{"compound": "trigonal In₂Al₂PAs₃(112̄0) slab", "space_group": "P3m1, No. 156", "system": "8.2 Å film", "method": "GGA-PBEsol", "ionization energy [eV]": 5.30}
{"compound": "HfZr5RuS", "space_group": "P1", "method": "HSE", "density of states within about 0.4 eV of the Fermi level [states/eV per atom]": 0.478}
{"compound": "monoclinic AgInZrTe₃(010) slab", "space_group": "P2₁/m, No. 11", "system": "10.2 Å film", "method": "mBEEF", "work function [eV]": 4.88}
{"compound": "orthorhombic MnZn₂N₃", "space_group": "Cmc2₁, No. 36", "method": "HSE", "remark": "not the ground state; doubtful", "theoretical band gap [eV]": 0.78}
{"compound": "tetragonal MgMnCu₂S₄", "space_group": "I4̄2m, No. 121", "method": "HSE", "theoretical band gap [eV]": 0.00}
{"compound": "rhombohedral Cd₂Hg₂STe₃(112̄0) slab", "space_group": "R3m, No. 160", "system": "11.2 Å film", "method": "DFT-LDA", "theoretical smallest direct gap [eV]": 0.557}
{"compound": "hexagonal Sc₅Te₃", "space_group": "P6₃/mcm, No. 193", "method": "r²SCAN", "lattice constant a [Å]": 8.518, "lattice constant c [Å]": 5.785}
{"compound": "G-phase MnAl₁₂", "system": "Ti substituting for Al (TiAl), 1 in 24", "method": "HSE", "density of states within about 0.4 eV of the Fermi level [states/eV per atom]": 0.298}
{"compound": "monoclinic BaCaAg₂Zn₂", "space_group": "C2/m, No. 12", "system": "Mg substituting for Ca (MgCa), 1 in 4", "method": "GGA-PBEsol", "density of states within about 0.4 eV of the Fermi level [states/eV per atom]": 0.579}
{"compound": "monoclinic Cu₃In₂GaSe₆", "space_group": "C2, No. 5", "method": "HSE", "theoretical widest gap near the Fermi level [eV]": 0.999, "theoretical gap between filled and empty levels [eV]": 0.999}
{"compound": "Cd4HgSeTe4", "space_group": "Cm", "method": "Stillinger-Weber (force field)", "shear modulus (Hill average) [GPa]": 20.25, "Young's modulus (Hill average) [GPa]": 52.73, "Poisson's ratio (Hill average)": 0.302, "longitudinal speed of sound in a polycrystal [km/s]": 3.362, "transverse speed of sound in a polycrystal [km/s]": 1.790, "elastic Debye temperature [K]": 186.4}
{"compound": "monoclinic LiScTiRuO₆", "space_group": "P2₁, No. 4", "method": "r²SCAN", "density [g/cm³]": 4.851, "mean distance to the nearest neighbour [Å]": 1.943, "lattice constant a [Å]": 5.094, "lattice constant b [Å]": 5.296, "lattice constant c [Å]": 7.534, "β of the conventional cell [°]": 90.37}
{"compound": "Au2Ag3", "space_group": "I4/mmm", "system": "Cd substituting for Ag (next to 8 Ag and 4 Au), 1 in 15", "method": "SCAN+rVV10", "remark": "doubtful: it includes the strain energy of another functional's geometry", "substitution energy [eV]": -0.29}
{"compound": "monoclinic Pd₂Co₂Ni₂SiGe₂", "space_group": "Pm, No. 6", "method": "r²SCAN", "magnetic moment [μB per atom]": 0.29}
{"compound": "rhombohedral Ga₂Al₃N₃P₂", "space_group": "R3m, No. 160", "system": "Si substituting for P (SiP) (next to 1 Al and 3 Ga), 1 in 8", "method": "HSE", "density of states within about 0.4 eV of the Fermi level [states/eV per atom]": 0.068}
{"compound": "KLiCu2Cl4", "space_group": "I222", "method": "SevenNet-l3i5+D3(BJ) (machine-learned potential)", "volume [Å³ per atom]": 22.3}
{"compound": "trigonal Sr₃Ta₂TiO₉", "space_group": "P3̄m1, No. 164", "method": "r²SCAN", "density of states within about 0.4 eV of the Fermi level [states/eV per atom]": 0.232}
{"compound": "Ti4Mn4VFe3Al4", "space_group": "P-43m", "method": "BEEF-vdW", "remark": "doubtful", "reflectance at 589 nm [%]": 54.44, "refractive index at 589 nm": 3.796, "extinction coefficient at 589 nm": 3.214, "refractive index at 193 nm": 1.596, "extinction coefficient at 193 nm": 1.836}
{"compound": "monoclinic In₃Al₂PSb₄(010) slab", "space_group": "Cm, No. 8", "system": "4.4 Å film", "method": "HSE", "ionization energy [eV]": 5.42}
{"compound": "tetragonal Rb₂CdF₄(001) slab", "space_group": "I4/mmm, No. 139", "system": "20.7 Å film", "method": "HSE", "mean distance to the nearest neighbour [Å]": 2.390, "distance between the film's outermost nuclei [Å]": 18.39, "shortest distance between two atoms [Å]": 2.194}
{"compound": "Ir8SiO15", "space_group": "P1", "system": "middle pair", "method": "HSE", "remark": "doubtful: it includes the strain energy of another functional's geometry", "interaction energy of the pair (negative for attraction) [eV]": -0.523}
{"compound": "orthorhombic Y₂Cu₃InGa₄", "space_group": "C222, No. 21", "system": "Zn substituting for Ga (ZnGa) (site 1 of 3), 1 in 12", "method": "HSE", "density of states within about 0.4 eV of the Fermi level [states/eV per atom]": 0.327}
{"compound": "trigonal Ta₄NbCN₄", "space_group": "P3m1, No. 156", "system": "neutral Ta-on-Nb antisite defect (TaNb), 40-atom cell, from the pure elements", "method": "r²SCAN", "formation energy [eV]": -0.03}
{"compound": "cubic perovskite SrFeO₃", "space_group": "Pm3̄m, No. 221", "method": "r²SCAN+rVV10", "remark": "doubtful", "density of states within about 0.4 eV of the Fermi level [states/eV per atom]": 0.154, "spin polarisation near the Fermi level [%]": 1.75}
{"compound": "tetragonal Al₂CO", "space_group": "P4̄m2, No. 115", "method": "revM06", "theoretical widest gap near the Fermi level [eV]": 3.610, "theoretical gap between filled and empty levels [eV]": 3.610}
{"compound": "zircon-type LuVO4", "space_group": "I41/amd", "method": "HSE", "onset of strong absorption (10 per μm) [eV]": 5.401, "reflectance at 589 nm [%]": 11.61, "refractive index at 589 nm": 2.034, "extinction coefficient at 589 nm": 0.000, "refractive index at 193 nm": 2.376, "extinction coefficient at 193 nm": 0.727}
{"compound": "Sn2Ge3Se2Te3", "space_group": "R3m", "method": "MACE-MPA-0 (machine-learned potential)", "volume [Å³ per atom]": 28.5}
{"compound": "monoclinic Ru₂CuCo₂", "space_group": "Cm, No. 8", "method": "PBEsol+DMFT", "largest lasting moment of a d shell in the paramagnet [μB]": 0.651, "largest instantaneous moment of a d shell [μB]": 1.602, "mass enhancement of the quasiparticles": 1.663}
{"compound": "monoclinic Na₅Cl₄Br(110) slab", "space_group": "C2/m, No. 12", "system": "15.1 Å film", "method": "r²SCAN", "theoretical smallest direct gap [eV]": 5.076}
{"compound": "orthorhombic MgRuIn₂", "space_group": "Cmcm, No. 63", "system": "Fe substituting for Ru (FeRu), 1 in 6", "method": "r²SCAN", "density of states within about 0.4 eV of the Fermi level [states/eV per atom]": 0.446, "spin polarisation near the Fermi level [%]": 3.89, "net spin moment of the cell [μB]": 3.032, "largest spin moment on one atom [μB]": 3.021}
{"compound": "monoclinic Hf₂Nb₃C₂N₃(100) slab", "space_group": "C2/m, No. 12", "system": "4.6 Å film", "method": "MVS", "work function [eV]": 4.74}
{"compound": "monoclinic Ta₃Nb₈", "space_group": "C2/m, No. 12", "system": "Hf substituting for Ta (HfTa) (site 1 of 2), 11.1% Hf", "method": "optPBE-vdW", "density of states within about 0.4 eV of the Fermi level [states/eV per atom]": 1.413}